Q: What does HSE06 give for NiPdSi in #189 (crystal structure from r2SCAN)?
A: The ρλ along the a axis at constant λ is 22.4 ×10⁻¹⁶ Ω m², the ρ₀λ product along c (constant mean free path approximation) is 14.8 ×10⁻¹⁶ Ω m² and the ρλ (constant λ, from direction-averaged σ) is 19.1 ×10⁻¹⁶ Ω m².

Task: estimate the HSE06 result for epsilon1-Cu₃Ge (in the setting with a < b) (remark: not checked against measurements).
Answer: ρλ along the a axis at constant λ 8.71 ×10⁻¹⁶ Ω m², ρλ along the b axis at constant λ 9.29 ×10⁻¹⁶ Ω m², ρ₀λ product along c (constant mean free path approximation) 10.8 ×10⁻¹⁶ Ω m² and direction-averaged ρ₀λ product (constant mean free path approximation) 9.51 ×10⁻¹⁶ Ω m²

Task: estimate the HSE06 result for Chevrel LiMo₆S₈ (crystal structure from r2SCAN).
Answer: ρλ along the a axis at constant λ 36.3 ×10⁻¹⁶ Ω m², ρ₀λ product along c (constant mean free path approximation) 33.1 ×10⁻¹⁶ Ω m² and ρλ (constant λ, from direction-averaged σ) 35.2 ×10⁻¹⁶ Ω m²

Q: What does HSE06 give for skutterudite RhP₃ (crystal structure from r2SCAN) (remark: its Fermi surface is small, so slight doping could change this greatly)?
A: The ρλ at constant λ is 1040 ×10⁻¹⁶ Ω m².

Q: What does LAK give for CaPb₃ in #221 (crystal structure from r2SCAN) (remark: the lattice has imaginary phonons at 295 K in one or more functionals)?
A: The ρλ at constant λ is 24.3 ×10⁻¹⁶ Ω m².

Task: estimate the r2SCAN result for Ti₂Ni₂In in #136 (crystal structure from r2SCAN).
Answer: ρλ along the a axis at constant λ 27.0 ×10⁻¹⁶ Ω m², ρ₀λ product along c (constant mean free path approximation) 8.90 ×10⁻¹⁶ Ω m² and ρλ (constant λ, from direction-averaged σ) 16.1 ×10⁻¹⁶ Ω m²

Task: estimate the PBEsol result for ScPdGe in P-62m (r2SCAN structure).
Answer: ρλ along the a axis at constant λ 18.5 ×10⁻¹⁶ Ω m², ρ₀λ product along c (constant mean free path approximation) 10.4 ×10⁻¹⁶ Ω m² and ρλ (constant λ, from direction-averaged σ) 14.6 ×10⁻¹⁶ Ω m²

Q: What does PBEsol give for S phase (Al₂CuMg) (remark: not checked against measurements)?
A: The ρλ along the a axis at constant λ is 11.1 ×10⁻¹⁶ Ω m², the ρλ along the b axis at constant λ is 16.0 ×10⁻¹⁶ Ω m², the ρ₀λ product along c (constant mean free path approximation) is 10.3 ×10⁻¹⁶ Ω m² and the direction-averaged ρ₀λ product (constant mean free path approximation) is 12.0 ×10⁻¹⁶ Ω m².

Q: What does r2SCAN give for Mg₂Ir₅B₂As in #127 (crystal structure from r2SCAN)?
A: The ρλ along the a axis at constant λ is 30.4 ×10⁻¹⁶ Ω m², the ρ₀λ product along c (constant mean free path approximation) is 9.10 ×10⁻¹⁶ Ω m² and the ρλ (constant λ, from direction-averaged σ) is 17.1 ×10⁻¹⁶ Ω m².

Task: estimate the PBEsol result for ZrSn₂ in #70 (r2SCAN-relaxed structure, a < b < c).
Answer: ρλ along the a axis at constant λ 15.8 ×10⁻¹⁶ Ω m², ρλ along the b axis at constant λ 18.4 ×10⁻¹⁶ Ω m², ρ₀λ product along c (constant mean free path approximation) 19.3 ×10⁻¹⁶ Ω m² and ρλ (constant λ, from direction-averaged σ) 17.7 ×10⁻¹⁶ Ω m²

Q: What does r²SCAN with spin–orbit coupling give for LaOs₂B₂ in #70 (r2SCAN-relaxed structure, a < b < c)?
A: The ρλ along the a axis at constant λ is 47.2 ×10⁻¹⁶ Ω m², the ρλ along the b axis at constant λ is 22.0 ×10⁻¹⁶ Ω m², the ρ₀λ product along c (constant mean free path approximation) is 23.0 ×10⁻¹⁶ Ω m² and the ρλ (constant λ, from direction-averaged σ) is 27.2 ×10⁻¹⁶ Ω m².

Task: estimate the HSE06 result for Zr₅Sb₃Se in #193 (crystal structure from r2SCAN).
Answer: ρλ along the a axis at constant λ 26.7 ×10⁻¹⁶ Ω m², ρ₀λ product along c (constant mean free path approximation) 14.5 ×10⁻¹⁶ Ω m² and ρλ (constant λ, from direction-averaged σ) 20.9 ×10⁻¹⁶ Ω m²